First-principles data

According to r2SCAN+rVV10, Zr2NF2 (P-3m1) has a crystal density of 6.14 g/cm3, a cohesive energy (E_coh) of 6.45 eV atom⁻¹ and an electronic density of states at the Fermi level N(E_F) of 0.203 per eV per atom.